First-principles data

With ωB97M-V/SMD//B3LYP-D4, we obtain for the first intermediate in the aqueous cleavage of the Ge-Ge bond of Ge(GeH3)(OH)2-GeH3 (a cluster model of germanium) by F⁻ (6 further explicit waters, etchant at 1 mol/L, associative path; at this point: adduct) a WBI of the Ge–Ge bond to the leaving group of 0.93, an IAO charge on the central Ge atom of 0.94 e, an IAO charge on the leaving Ge of 0.25 e and a Ge-F Wiberg bond order (new bond) of 0.27.